Calculated properties

When RbMgCl3·6H2O (space group C2/c) is calculated with r2SCAN, the Rb 4p electron count per atom (filled states) is 6.0, the Rb 4p-band center vs. VBM (occupied states) is -8.08 eV, the O 2p electron count per atom (filled states) is 5.1, the O 2p-band center vs. VBM (occupied states) is -3.38 eV, the H 1s electron count per atom (filled states) is 0.4 and the H 1s-band center vs. VBM (occupied states) is -6.19 eV.
We ran r2SCAN on Sn3Rh2Ca2 (space group C2/m) and found that its cell volume per atom is 22.4 Å³/atom.